Calculated properties

ωB97M-V/SMD//B3LYP-D4 run on the first transition state in the aqueous cleavage of the Si-O bond of Si(CH3)(OH)2-OSiH3 (a cluster model of a low-k organosilicate) by HCl, 3 further explicit waters, etchant at 1 mol/L, its parts already together, associative path; at this point: Si-Cl forms and 2 H transfers finished: Si-O Wiberg bond order (bond to the leaving group) = 0.44, intrinsic atomic orbital charge on the central Si = 1.69 e, intrinsic atomic orbital charge on the leaving O = -0.90 e, Si-Cl Wiberg bond order (forming bond) = 0.46
B3LYP-D4/C-PCM with 12 explicit outer waters run on aqueous [NiCl2(H2O)4]⁺, octahedral, doublet finished: mean bond length from Ni to Cl = 2.237 Å, mean bond length from Ni to water = 2.039 Å, number of hydrogen bonds donated to the outer waters = 6, number of hydrogen bonds accepted from the outer waters = 2
DFT (r2SCAN) run on Ge (space group Fd3̄m), sheared along [001] on (110), cell otherwise free to relax finished: volume change (at 21% shear strain) = 1.9 %, volume change (at 24.5% shear strain) = 2.4 %, volume change (at 28% shear strain) = 3.3 %, volume change (at 31.5% shear strain) = 4.2 %
rev-vdW-DF2 run on reaction O2* → 2 O* on Ru/Si-terminated CsCl-type RuSi(110) precovered with 13.4 O per nm², simulation cell of 0.97 nm² in the surface plane (remark: this method missed its lab check on clean surfaces' barriers; the layer has a lower arrangement that the search missed; the surface itself rearranges; the layer rearranges into a higher form than its reference, and a lower one may exist; may include a further rebuilding of the surface; the path may rise further; any barrier to entering the layer is left out; only an estimate, as no saddle converged) finished: energy of the transition state relative to the gas-phase reactant = -2.15 eV
DFT (LDA) run on Ce-doped polar orthorhombic HfO₂ (Pca2₁) with Ce on 6.25% of cation sites, (001) film, biaxial strain ε = -1%, one Hf₃₀Ce₂O₆₄ quasirandom cell, lowest-lying unconstrained +P to −P path found, 32 f.u. (remark: not checked against measurements) finished: switching barrier = 39.5 meV per formula unit
DD-RSH-CAM run on 1T-HfS₂, Nb-on-Hf substitution (NbHf) (remark: this method missed its lab check on levels) finished: zero phonon line (hole capture at charge 0) = 1.09 eV, relaxation energy (hole capture at charge 0) = 0.34 eV, mean phonon energy (hole capture at charge 0) = 36 meV, lower bound on the Huang Rhys factor (hole capture at charge 0) = 9.4, classical barrier to nonradiative capture (hole capture at charge 0) = 0.42 eV, emission peak if radiative (hole capture at charge 0) = 0.75 eV
PBEsol on r2SCAN geometries run on MoSi2 (space group I4/mmm), interstitial W (remark: not checked against measurements; may not be converged with the cell's size; it pushes an atom of Mo off its site) finished: solution energy (against bulk W) = 7.95 eV
RPBE+D4 run on interstitial H at the coincidence interface of Al-terminated θ-CuAl2(001) with two sheets of graphene, 1.08 nm² per solute atom, 3:20 coincidence of surface unit cells, 15° in-plane rotation, strain in graphene of 3.5% and -0.4% (remark: not checked against measurements; an idealized interface, with no sites tried inside the graphene) finished: segregation energy from an interstitial site in bulk CuAl2 (negative if bound) (most stable site) = -0.52 eV